We ran r2SCAN+D3(BJ) on Ca2CdIBr5 in Cm (-1.2% uniaxial strain along [010]) and found that its lattice parameter along the a axis is 14.71 Å, its b-axis length is 4.134 Å, its length of lattice vector c is 9.857 Å, its density is 4.086 g/cm³, its ⟨d_NN⟩ is 2.864 Å and its shortest Cd–neighbor distance in the first coordination shell is 2.809 Å.
When BN (boron nitride) in P-6m2, hexagonal (-4.5% strain applied along the [1-100] axis) is calculated with r2SCAN+rVV10, the lattice parameter along the a axis is 2.424 Å, the density is 2.427 g/cm³, the ⟨d_NN⟩ is 1.399 Å, the shortest B–neighbor distance in the first coordination shell is 1.399 Å, the longest center-to-vertex distance in the B coordination polyhedron is 1.431 Å and the mean ε_trans is 0.466 %. When unstrained BN (phase not stated) is measured, the density is 2.3 g/cm³ (ceramic, 298 K). When unstrained BN (α-BN, graphite type, P-6m2) is measured, a = 2.504, c = 6.674 Å.
When GeSi₂ in P-3m1, trigonal (at 2 gigapascals) is calculated with DFT-r2SCAN, the lattice parameter along the a axis is 3.868 Å, the length of lattice vector c is 9.464 Å, the density is 3.488 g/cm³, the ⟨d_NN⟩ is 2.353 Å, the shortest Ge–neighbor distance in the first coordination shell is 2.374 Å and the longest center-to-vertex distance in the Ge coordination polyhedron is 2.388 Å.
We ran DFT-r2SCAN on TaZnGaAl in I-4m2, tetragonal and found that its lattice parameter along the a axis is 3.761 Å, its length of lattice vector c is 8.699 Å, its density is 9.257 g/cm³ and its ⟨d_NN⟩ is 2.660 Å.
We ran DFT-r2SCAN on Sr₄Zn in I4/m, tetragonal and found that its lattice parameter along the a axis is 10.48 Å, its length of lattice vector c is 4.066 Å, its density is 3.092 g/cm³ and its ⟨d_NN⟩ is 3.407 Å.
When LaCo₂BSi in I4mm, tetragonal is calculated with DFT-r2SCAN, the lattice parameter along the a axis is 3.701 Å, the length of lattice vector c is 10.85 Å, the density is 6.609 g/cm³, the ⟨d_NN⟩ is 2.263 Å and the mean nearest-neighbour (NN) distance of silicon for a coordination number of 4 is 2.217 Å.
We ran r2SCAN+D3(BJ) on NS₂O in P-1, triclinic (at 4 gigapascals) and found that its lattice parameter along the a axis is 3.736 Å, its b-axis length is 7.423 Å, its length of lattice vector c is 9.820 Å, its density is 2.564 g/cm³, its ⟨d_NN⟩ is 1.532 Å and its shortest O–neighbor distance in the first coordination shell is 1.468 Å.
When BaCaBeSb2 in Cmc21 (at 0.5 GPa) is calculated with DFT-r2SCAN, the lattice parameter along the a axis is 4.544 Å, the b-axis length is 17.92 Å, the length of lattice vector c is 7.314 Å, the density is 4.795 g/cm³, the ⟨d_NN⟩ is 2.905 Å and the shortest Be–neighbor distance in the first coordination shell is 2.655 Å.
We ran DFT-r2SCAN on K₂Ti₂O₅ (potassium dititanate) in C2/m, monoclinic and found that its lattice parameter along the a axis is 11.37 Å, its b-axis length is 3.783 Å, its length of lattice vector c is 6.617 Å, its density is 3.008 g/cm³, its ⟨d_NN⟩ is 2.009 Å and its β (conventional cell) is 99.79 degrees.
When BaCaSbH in P-6m2 is calculated with DFT-HSE06, the lattice parameter along the a axis is 5.185 Å, the length of lattice vector c is 4.906 Å, the density is 4.365 g/cm³, the ⟨d_NN⟩ is 2.723 Å and the mean nearest-neighbour (NN) distance of antimony for a coordination number of 3 is 2.993 Å.
We ran DFT-r2SCAN on Si₅C in I-4m2, tetragonal and found that its lattice parameter along the a axis is 3.579 Å, its length of lattice vector c is 15.42 Å, its density is 2.563 g/cm³, its ⟨d_NN⟩ is 2.167 Å, its shortest Si–neighbor distance in the first coordination shell is 2.050 Å and its longest center-to-vertex distance in the Si coordination polyhedron is 2.294 Å.
When Al₄GeHfO₁₀ in Amm2, orthorhombic (at 2.5 gigapascals) is calculated with DFT-HSE06, the lattice parameter along the a axis is 9.814 Å, the b-axis length is 3.577 Å, the length of lattice vector c is 9.388 Å, the density is 5.231 g/cm³, the ⟨d_NN⟩ is 1.842 Å and the shortest Al–neighbor distance in the first coordination shell is 1.787 Å.
We ran DFT-r2SCAN on SrNiRuGe₂ in I-4m2, tetragonal (under biaxial strain of -1.5% in the (001) plane) and found that its lattice parameter along the a axis is 4.016 Å, its length of lattice vector c is 11.41 Å, its density is 7.086 g/cm³, its ⟨d_NN⟩ is 2.558 Å, its shortest Ru–neighbor distance in the first coordination shell is 2.387 Å and its longest center-to-vertex distance in the Ru coordination polyhedron is 2.387 Å.
We ran DFT-r2SCAN on cubic zirconium(III) nitride and found that its lattice parameter along the a axis is 4.586 Å, its density is 7.247 g/cm³, its ⟨d_NN⟩ is 2.293 Å and its mean nearest-neighbour (NN) distance of zirconium for a coordination number of 6 is 2.293 Å. In experiments on ZrN (Fm-3m), a = 4.61 Å (rock salt) and the density is 7.35 g/cm³ (cubic, theoretical density).
When Pb3Sn2SeTe4 in I4mm (at 3 GPa) is calculated with DFT-r2SCAN, the lattice parameter along the a axis is 4.442 Å, the length of lattice vector c is 31.37 Å, the density is 7.771 g/cm³, the ⟨d_NN⟩ is 3.089 Å, the shortest Pb–neighbor distance in the first coordination shell is 3.081 Å and the longest center-to-vertex distance in the Pb coordination polyhedron is 3.242 Å.
We ran DFT-r2SCAN on ordered Ge₀.₇₅Si₀.₂₅ in P-4m2, tetragonal (+1.5% strain applied along the [001] axis) and found that its lattice parameter along the a axis is 3.952 Å, its length of lattice vector c is 5.687 Å, its density is 4.600 g/cm³, its ⟨d_NN⟩ is 2.425 Å, its shortest Si–neighbor distance in the first coordination shell is 2.415 Å and its longest center-to-vertex distance in the Si coordination polyhedron is 2.415 Å.
When Ga₂AlTe₃ in C2/m, monoclinic (+1.2% strain applied along the [010] axis) is calculated with r2SCAN+D3(BJ), the lattice parameter along the a axis is 17.65 Å, the b-axis length is 4.140 Å, the length of lattice vector c is 10.63 Å, the density is 4.899 g/cm³, the ⟨d_NN⟩ is 2.553 Å and the shortest Al–neighbor distance in the first coordination shell is 2.464 Å.
When Rb2Li2MgZnSe4 in C222 is calculated with DFT-r2SCAN, the lattice parameter along the a axis is 5.973 Å, the b-axis length is 14.20 Å, the length of lattice vector c is 5.975 Å, the density is 3.870 g/cm³ and the ⟨d_NN⟩ is 2.749 Å.
When GaAl4PAs4 in Imm2 (at 6 GPa) is calculated with DFT-r2SCAN, the lattice parameter along the a axis is 3.897 Å, the b-axis length is 19.49 Å, the length of lattice vector c is 5.508 Å, the density is 4.037 g/cm³ and the ⟨d_NN⟩ is 2.370 Å.
When SrSn2Bi in P4/mmm is calculated with DFT-r2SCAN, the lattice parameter along the a axis is 4.839 Å, the length of lattice vector c is 5.110 Å, the density is 7.412 g/cm³ and the ⟨d_NN⟩ is 3.422 Å.
When Ca₃W₂N₆ in I4/mmm, tetragonal (under biaxial strain of -3.6% in the (001) plane) is calculated with DFT-r2SCAN, the lattice parameter along the a axis is 3.745 Å, the length of lattice vector c is 20.31 Å, the density is 6.668 g/cm³, the ⟨d_NN⟩ is 2.034 Å, the shortest W–neighbor distance in the first coordination shell is 1.834 Å and the longest center-to-vertex distance in the W coordination polyhedron is 1.933 Å.
When Hf₂MoAu in P4/mmm, tetragonal is calculated with DFT-r2SCAN, the lattice parameter along the a axis is 3.388 Å, the length of lattice vector c is 6.524 Å, the density is 14.41 g/cm³ and the ⟨d_NN⟩ is 2.873 Å.
We ran DFT-HSE06 on In3Al4P4As3 in R3m (at 4 GPa) and found that its lattice parameter along the a axis is 3.993 Å, its length of lattice vector c is 68.71 Å, its density is 4.206 g/cm³, its ⟨d_NN⟩ is 2.410 Å, its shortest P–neighbor distance in the first coordination shell is 2.325 Å and its longest center-to-vertex distance in the P coordination polyhedron is 2.521 Å.
When ScInS₂ in R3m, rhombohedral (under biaxial strain of -3.6% in the (0001) plane) is calculated with DFT-HSE06, the lattice parameter along the a axis is 3.599 Å, the length of lattice vector c is 22.97 Å, the density is 4.329 g/cm³, the ⟨d_NN⟩ is 2.693 Å, the shortest S–neighbor distance in the first coordination shell is 2.556 Å and the longest center-to-vertex distance in the S coordination polyhedron is 2.556 Å.